DFT results

- AlAu in Pnma, silver at the gold position, dopant: Ag, 6.25%: hybrid DFT (HSE06) (remark: doubtful: the cells may differ in a second way, such as a distortion that only some of them made, so their differences needn't come from the stated change) density of states within about 0.4 eV of the Fermi energy 0.196 states/eV per atom
- ZnPd8Mg2 in Cmmm, indium at the magnesium position, sublattice concentration 1/6: hybrid DFT (HSE06) density of states within about 0.4 eV of the Fermi energy 0.508 states/eV per atom
- Co4ScMgB4 in P4/mmm: MS-B86bl density of states within about 0.4 eV of the Fermi energy 0.393 states/eV per atom
- full-Heusler AlFeCo2, tungsten at the aluminum position, sublattice concentration 1/8: MS-B86bl density of states within about 0.4 eV of the Fermi energy 0.249 states/eV per atom, spin polarisation in the vicinity of the Fermi level 50.25 %, cell spin magnetic moment 43 μB, maximum spin magnetic moment on a single atom 2.895 μB
- Ba5LaO6 in C2/m, neutral Ba vacancy (site 1 of 3), 36-atom cell: DFT-PBEsol density of states within about 0.4 eV of the Fermi energy 0.123 states/eV per atom
- SnAg3 in Pm-3m, lithium at the silver position, sublattice concentration 1/24: DFT-PBEsol (remark: doubtful) density of states within about 0.4 eV of the Fermi energy 0.285 states/eV per atom
- CuAgZr in P-6m2, neutral interstitial carbon atom, simulation box of 36 atoms: HISS density of states within about 0.4 eV of the Fermi energy 0.470 states/eV per atom
- Ti2N in P-3m1, neutral Ti vacancy, 27-atom cell: r2SCAN+rVV10 density of states within about 0.4 eV of the Fermi energy 0.724 states/eV per atom
- Ti3HfC3N in R3m, sodium at the hafnium position, sublattice concentration 1/4: DFT (r2SCAN) density of states within about 0.4 eV of the Fermi energy 0.160 states/eV per atom
- ordered Co3Ga2Sn0.5Ge1.5 in C2: DFT (r2SCAN) density of states within about 0.4 eV of the Fermi energy 0.554 states/eV per atom, enthalpy of mixing ΔH_mix from the Immm end members Co3Ga2Ge2 and Co3Ga2Sn2 19.43 meV per atom
- Y6P3TeSe2 in P-1: DFT (r2SCAN) density of states within about 0.4 eV of the Fermi energy 0.321 states/eV per atom
- Mo7Ti in P4/mmm, neutral vacancy on the titanium sublattice, simulation box of 32 atoms: DFT (r2SCAN) density of states within about 0.4 eV of the Fermi energy 0.645 states/eV per atom
- WRhPt3Ni in Cmcm: AM05 density of states within about 0.4 eV of the Fermi energy 1.090 states/eV per atom
- BiInNi2O6 in R3: SCAN+rVV10 (remark: doubtful: the cells may be in different spin or electronic states, so their differences needn't come from the stated change) density of states within about 0.4 eV of the Fermi energy 0.383 states/eV per atom
- Al8CuPt2Ir in C222, neutral vacancy on the platinum sublattice (next to 8 Al and 2 Ir), simulation box of 36 atoms: hybrid DFT (HSE06) density of states within about 0.4 eV of the Fermi energy 0.335 states/eV per atom
- Y8ZnAl2 in P-1, Lu substituting for Y (next to 2 Al, 10 Y and 1 Zn), 1 in 24: hybrid DFT (HSE06) density of states within about 0.4 eV of the Fermi energy 0.766 states/eV per atom
- Sn3TaS8 in P-3m1, selenium at the sulfur position (site 4 of 4), sublattice concentration 1/24: BEEF-vdW density of states within about 0.4 eV of the Fermi energy 0.189 states/eV per atom
- ordered Pt3Al0.5Ga0.5 in I-42m: hybrid DFT (HSE06) density of states within about 0.4 eV of the Fermi energy 0.383 states/eV per atom
- AuRuIr2Ca2 in C2/m: hybrid DFT (HSE06) density of states within about 0.4 eV of the Fermi energy 0.559 states/eV per atom
- L12 InPt3: optB86b-vdW density of states within about 0.4 eV of the Fermi energy 0.711 states/eV per atom
- In8Mg4Ba in C2/m, neutral magnesium self-interstitial, simulation box of 26 atoms: DFT (LDA) (remark: doubtful) density of states within about 0.4 eV of the Fermi energy 0.384 states/eV per atom
- HfNi2As2 in P-3m1, neutral As vacancy, 30-atom cell: DFT-PBEsol density of states within about 0.4 eV of the Fermi energy 0.615 states/eV per atom
- Zn2ScLa in P4/mmm, calcium at the lanthanum position, sublattice concentration 1/8: hybrid DFT (HSE06) density of states within about 0.4 eV of the Fermi energy 0.690 states/eV per atom
- Li5Cu in Amm2: DFT-PBEsol density of states within about 0.4 eV of the Fermi energy 0.406 states/eV per atom
- TiNi2Cu in P4/mmm, neutral Ni-on-Cu antisite, 32-atom cell: optB86b-vdW density of states within about 0.4 eV of the Fermi energy 0.532 states/eV per atom
- Cr4BC in I422: MN12-SX density of states within about 0.4 eV of the Fermi energy 0.427 states/eV per atom
- PtRb4As2 in R-3m, phosphorus at the arsenic position, sublattice concentration 1/8: DFT-PBEsol density of states within about 0.4 eV of the Fermi energy 0.681 states/eV per atom
- PtIrCaSi2 in Cmme, silver at the iridium position, sublattice concentration 1/6: MS1 density of states within about 0.4 eV of the Fermi energy 0.353 states/eV per atom
- Sr8Mg in I4/mmm: OFR2 density of states within about 0.4 eV of the Fermi energy 1.279 states/eV per atom
- Sc4C2Bi in R-3m, tungsten at the scandium position (site 2 of 2), dopant: W, 6.25%: DFT-PBEsol density of states within about 0.4 eV of the Fermi energy 0.619 states/eV per atom
- famatinite Cu3SbS4 in I-42m, Se substituting for Sb, 1 in 4: DFT (r2SCAN) density of states within about 0.4 eV of the Fermi energy 0.307 states/eV per atom
- WV2O6 in P42/mnm, Sn substituting for W, 1 in 4: DFT (r2SCAN) density of states within about 0.4 eV of the Fermi energy 0.368 states/eV per atom, spin polarisation in the vicinity of the Fermi level 98.81 %, cell spin magnetic moment 14 μB, maximum spin magnetic moment on a single atom 1.562 μB